Simulation summary

When Hf0.75Zr0.25O2 in the antipolar Pbca structure with a cation-site Si doping level of 3.12% (zero external stress, random alloy modelled by one Hf23Zr8SiO64 SQS) is calculated with r2SCAN+rVV10, the effective coordination of Si atoms is 4.7, the average first-shell bond length of Si is 1.768 Å, the effective coordination of Hf atoms is 6.8, the average first-shell bond length of Hf is 2.132 Å, the effective coordination of Zr atoms is 6.8 and the average first-shell bond length of Zr is 2.145 Å.